First-principles data

| Crystal | Case | Method | Remark | Result |
|---|---|---|---|---|
| TiN(111) with a complete NH monolayer at the would-be N positions | Cl atom (no bond to the surface; accepting 3 H bonds from N) of reacted HCl (split into Cl (with no bond to the surface) and H (on N)), surface coverage 1.08 nm⁻² | r2SCAN+rVV10 | an idealized termination; other products may be lower | shortest accepted hydrogen-bond distance r(H···A) with N as donor 2.04 Å; height relative to the topmost heavy atom of the surface before adsorption 2.7 Å |
| OH/H₂O-terminated AlN(0001) (3:1, one adsorbate on each top Al atom) | Cl atom (no bond to the surface; accepting 3 H bonds from O) of reacted SiH2Cl2 (split into ClH2Si (on O) and Cl (with no bond to the surface)), surface coverage 1.00 nm⁻² | r2SCAN+rVV10 | the slab has an unscreened polarization field; the surface is metastable, as it has a lower form; other products may be lower | shortest accepted hydrogen-bond distance r(H···A) with O as donor 1.86 Å; height relative to the topmost heavy atom of the surface before adsorption 2.1 Å |